Calculated properties

crystal & space group & functional & remark & directional harmonic mean hole mass ⟨1/mh*⟩⁻¹ [m0] \\
\hline
Ba3Zn2P4 & No. 12 & HSE06 & doubtful: the gap is so narrow that the bands may be inverted & 0.318 \\
ZnLa2SiO6 & No. 148 & PBEsol & doubtful & 1.318 \\
MgCu2GeTe4 & No. 121 & r2SCAN & - & 0.160 \\
In2As2STe5 & R3m & r2SCAN+rVV10 & doubtful: the gap is so narrow that the bands may be inverted & 0.627 \\